Computed values

amorphous In-Ga-Zn-O (In:Ga:Zn = 2:1:1), O atom (bonded to 4 In at 2.10 to 2.33 Å), no defects, quench #3 by r2SCAN (remark: such values missed their lab check; a learned potential made the glass) → quadrupole coupling C_Q of ¹⁷O 2.45 MHz, field-gradient asymmetry η 0.57